- HgCdS2 in Cm: HSE ΔHf -0.52 eV per atom
- SnZnPb2S4 in Pmm2: GGA-PBEsol ΔHf -0.47 eV per atom
- Zn4SSe2Te in R3m: r2SCAN+SOC (remark: doubtful: it includes the strain energy of another functional's geometry) ΔHf -0.47 eV per atom
- Pb6S5Se in C2/m: r²SCAN ΔHf -0.69 eV per atom
- SrN6 in Fddd: HSE ΔHf -0.09 eV per atom; vs experiment: formation enthalpy = 1.7 kcal/mol
- Ga2B3As3Sb2 in Imm2: PET-MAD-S 1.6 (machine-learned potential) ΔHf 0.04 eV per atom
- Zn2Cd3SeSTe3 in Cm: HSE ΔHf -0.65 eV per atom
- InNaTe2 in I-42d: HSE ΔHf -0.73 eV per atom